NaIn₄As₃ (space group No. 164) by r2SCAN+rVV10 → magnetization M 0.00 Bohr magnetons per atom